r2SCAN+rVV10 run on OH-functionalized amorphous SiO₂ (4.1 groups/nm²), reaction O-H* + O-InCl2* → (O)2InCl* + HCl (later ligand exchange; following O-H* + InCl3 → O-InCl2* + HCl; the grafted In is bonded to one O and one OH of the surface), in-plane supercell area of 1.45 nm² (remark: one patch of a glass that a learned potential made; the saddle may be that of another motion) finished: outward dipole moment of the cell at the transition state relative to the unreacted surface = 0.52 e Å
r2SCAN+rVV10 run on F-terminated Si(100)-(2×1) (one F per dimer atom), etch step (*Si)2(*SiF)SiF + F2(g) → (*Si)(*SiF)SiF2 + *SiF (F2 breaking the Si-Si back bond; biaxially strained by -2%), simulation cell of 1.14 nm² finished: Δμ per cell along the outward normal (final minus initial surface, any gaseous product removed) = -0.05 e Å
r2SCAN+rVV10 run on Ge(110) with a monolayer of H (one on each outermost Ge atom), etch step (*Ge)(*GeH)2GeH → the surface without it + GeH2(g) (GeH2 leaving, with its neighbour's H), simulation cell of 1.36 nm² (remark: the saddle covers only part of the step) finished: outward dipole moment of the cell at the TS relative to the unreacted surface = 0.03 e Å, net charge on the reacting H atom at the transition state from Hirshfeld population analysis = -0.10 e
r2SCAN+rVV10 run on GaN(101̄0) with coadsorbed NH₂ (one on each surface Ga) and H (one on each surface N), etch step *Ga + *NH2 + HCl(g) + H2O(g) → *Ga-Cl + H2O(g) + NH3(g) (HCl turning NH2 into NH3, with H2O as the proton's relay), simulation cell of 0.99 nm² (remark: the saddle covers only a later part of the step) finished: outward dipole moment of the cell at the TS relative to the unreacted surface = -0.08 e Å